First-principles data

r²SCAN+rVV10 predicts that the band of the Hf-O stretch of OH bonded to Hf (one mode per cell) at the reacting site after the step O-Hf(NEtMe)(OH)2* + H2O → O-Hf(OH)3* + HNEtMe (earlier: Hf(NEtMe)4 binds at O-H and loses NEtMe as HNEtMe, then H2O replaces the grafted group's NEtMe with OH, releasing HNEtMe (twice)) on α-cristobalite SiO2(101) surface with 4.9 single silanol groups per nm² (slab model with a cell area of 1.6 nm²) (remark: such values missed their lab check in r2SCAN+rVV10; the product may have lower forms) has a ν̃_harm of 698 cm⁻¹ and a harmonic wavenumber after deuteration (H → D) of 678 cm⁻¹.